Computed values

Task: estimate the r²SCAN result for a freestanding NW (wire axis ∥ [100], D = 0.62 nm) of iridium monosilicide (Pnma, no. 62) (longitudinal transport at 300 K, one 12-atom Ir6Si6 unit per period, from projections onto atom-centered spheres) (remark: magnetic here, unlike the bulk, perhaps spuriously; functionals differ widely on its moments).
Answer: share of the ballistic conductance (on the undercoordinated atoms) 99.0 %

Q: What does r²SCAN give for an isolated 0.68 nm thick (110) slab of molybdenum disilicide (I4/mmm, no. 139) (3 layers of atoms, upper face decorated with ordered chlorine adatoms (5.6 nm⁻²), J ∥ [1-1-1], T = 300 K, decomposed by projected weight in spheres around the atoms)?
A: The share of the ballistic conductance (on the adsorbed Cl) is 7.4 %, the share of the ballistic conductance (layer 1 from the top, Mo/Si) is 38.4 %, the share of the ballistic conductance (layer 2 from the top, Mo/Si) is 9.0 % and the share of the ballistic conductance (layer 3 from the top, Mo/Si) is 45.2 %.

Task: estimate the r²SCAN result for an isolated 1.07 nm thick (111) slab of nickel monoaluminide (Pm-3m, no. 221) (13 atomic planes, Al termination on each side, ordered Cl adsorption on the top surface at 7.1 atoms nm⁻², [10-1] transport at 300 K, from projections onto atom-centered spheres).
Answer: share of the ballistic conductance (on the adsorbed Cl) 1.9 %, share of the ballistic conductance (layer 1 from the top, Al) 1.5 %, share of the ballistic conductance (layer 2 from the top, Ni) 14.2 %, share of the ballistic conductance (layer 3 from the top, Al) 1.7 %, share of the ballistic conductance (layer 4 from the top, Ni) 15.8 % and share of the ballistic conductance (layer 5 from the top, Al) 1.4 %

Task: estimate the r²SCAN result for a freestanding NW (wire axis ∥ [100], D = 0.76 nm) of tungsten (Im-3m, no. 229) (9 atoms/cell, 300 K, I ∥ wire axis, site-projected within atomic spheres).
Answer: share of the ballistic conductance (on the undercoordinated atoms) 94.0 %

Task: estimate the r²SCAN result for an isolated 1.24 nm thick (010) slab of titanium disilicide (Fddd, no. 70) (a < b < c, 18 atomic layers, both surfaces Si-terminated and cut 0.72 Å above the next Ti layer, T = 300 K, transport along [100], projected onto atomic spheres).
Answer: share of the ballistic conductance (layer 7 from the top, Si) 1.4 %, share of the ballistic conductance (layer 8 from the top, Ti) 12.4 %, share of the ballistic conductance (layer 9 from the top, Si) 1.4 %, share of the ballistic conductance (layer 10 from the top, Si) 1.4 %, share of the ballistic conductance (layer 11 from the top, Ti) 12.4 % and share of the ballistic conductance (layer 12 from the top, Si) 1.4 %

Q: What does r²SCAN give for a freestanding NW (wire axis ∥ [100], D = 0.6 nm) of copper dialuminide (I4/mcm, no. 140) (longitudinal transport at 300 K, one 12-atom Al8Cu4 unit per period, from projections onto atom-centered spheres) (remark: partly reconstructed from the ideal cut)?
A: The share of the ballistic conductance (on the undercoordinated atoms) is 88.0 %.

Task: estimate the r²SCAN result for a freestanding NW (wire axis ∥ [100], D = 0.83 nm) of IrAl (Pm-3m, no. 221) (longitudinal transport at 300 K, one 12-atom Al6Ir6 unit per period, from projections onto atom-centered spheres).
Answer: share of the ballistic conductance (on the undercoordinated atoms) 84.0 %

Q: What does r²SCAN give for an isolated 1.19 nm thick (001) slab of platinum silicide (Pnma, no. 62) (16 atomic layers, Si termination top and bottom, bulk-truncated d_12(Si–Pt) = 0.66 Å, 300 K, I ∥ [010], site-projected within atomic spheres)?
A: The share of the ballistic conductance (layer 1 from the top, Si) is 6.3 %, the share of the ballistic conductance (layer 2 from the top, Pt) is 11.3 %, the share of the ballistic conductance (layer 3 from the top, Pt) is 9.3 %, the share of the ballistic conductance (layer 4 from the top, Si) is 2.8 %, the share of the ballistic conductance (layer 5 from the top, Si) is 2.1 % and the share of the ballistic conductance (layer 6 from the top, Pt) is 8.3 %.

Task: estimate the r²SCAN result for an isolated 0.77 nm thick (100) slab of nickel monosilicide (Pnma, no. 62) (12-atomic-layer slab, Si-terminated on both sides, unrelaxed spacing of 0.87 Å to the subsurface Ni layer, ordered F adlayer (5.4 atoms/nm²) on the top surface, T = 300 K, transport along [010], projected onto atomic spheres).
Answer: share of the ballistic conductance (layer 12 from the top, Si) 3.8 %

Q: What does r²SCAN give for an isolated 1.78 nm thick (110) slab of molybdenum (Im-3m, no. 229) (8 layers of atoms, upper face decorated with ordered hydrogen adatoms (7.1 nm⁻²), J ∥ [1-1-1], T = 300 K, decomposed by projected weight in spheres around the atoms)?
A: The share of the ballistic conductance (on the adsorbed H) is 0.1 %, the share of the ballistic conductance (layer 1 from the top) is 17.7 %, the share of the ballistic conductance (layer 2 from the top) is 9.8 %, the share of the ballistic conductance (layer 3 from the top) is 10.8 %, the share of the ballistic conductance (layer 4 from the top) is 10.5 % and the share of the ballistic conductance (layer 5 from the top) is 10.7 %.

Q: What does r²SCAN give for an isolated 1.11 nm thick (0001) slab of molybdenum phosphide (P-6m2, no. 187) (7 atomic planes, Mo termination on each side, ordered N adsorption on the top surface at 5.5 atoms nm⁻², [11-20] transport at 300 K, from projections onto atom-centered spheres)?
A: The share of the ballistic conductance (layer 6 from the top, P) is 1.0 % and the share of the ballistic conductance (layer 7 from the top, Mo) is 28.3 %.

Q: What does r²SCAN give for an isolated 3.1 nm thick (111) slab of copper (Fm-3m, no. 225) (15 layers of atoms, upper face decorated with ordered nitrogen adatoms (9 nm⁻²), J ∥ [10-1], T = 300 K, decomposed by projected weight in spheres around the atoms) (remark: the adsorbed layer is unstable against desorbing as molecules)?
A: The share of the ballistic conductance (layer 12 from the top) is 6.5 %, the share of the ballistic conductance (layer 13 from the top) is 6.5 %, the share of the ballistic conductance (layer 14 from the top) is 6.3 % and the share of the ballistic conductance (layer 15 from the top) is 6.4 %.